Calculated properties

SiH2I2* → SiHI2* + H* on the Si-terminated CoSi2(111) surface with 6.3 CH2CHCH2/nm² preadsorbed, surface cell area 1.12 nm²
functional: rev-vdW-DF2
remark: the surface itself rearranges; the layer rearranges into a higher form than its reference, and a lower one may exist; the search may have missed a lower arrangement of the layer; the barrier may be too low, as DFT didn't follow the whole path
transition-state Si–H bond length for the bond being broken: 2.03 Å
magnitude of the imaginary frequency at the transition state in the rigid-slab approximation: 670 1/cm
net QTAIM charge on the adsorbate in the transition state: -0.38 e
ZPE difference between transition state and initial state: -0.11 eV

reaction SiH4* → SiH3* + H* on Si-terminated C54-TiSi2(111) precovered with 3.9 (Cp) per nm², surface cell area 1.82 nm²
functional: rev-vdW-DF2
remark: the layer has a lower arrangement that the search missed; the saddle has no imaginary mode on a rigid slab; the barrier may be too low, as DFT didn't follow the whole path
transition-state Si–H bond length for the bond being broken: 2.53 Å
net QTAIM charge on the adsorbate in the transition state: -0.97 e
ZPE difference between transition state and initial state: -0.03 eV

H loss from SiHI2* to give SiI2* and H* on the Si-terminated (110) facet of Mo3Si already carrying 4.4 Cl adatoms per nm², surface cell area 1.35 nm²
functional: rev-vdW-DF2
transition-state Si–H bond length for the bond being broken: 2.47 Å
magnitude of the imaginary frequency at the transition state in the rigid-slab approximation: 416 1/cm
net QTAIM charge on the adsorbate in the transition state: -0.51 e
ZPE difference between transition state and initial state: -0.06 eV

Si2H6* + Cl* -> SiH3SiH2* + HCl* on Ni/Si-terminated NiSi(111), Cl precoverage 6.9 per nm², surface cell area 1.16 nm²
functional: rev-vdW-DF2
remark: the surface itself rearranges
transition-state Si–H bond length for the bond being broken: 1.97 Å
r(H···Cl) of the newly forming bond in the transition structure: 1.57 Å
magnitude of the imaginary frequency at the transition state in the rigid-slab approximation: 768 1/cm
net QTAIM charge on the adsorbate in the transition state: -0.20 e
ZPE difference between transition state and initial state: -0.12 eV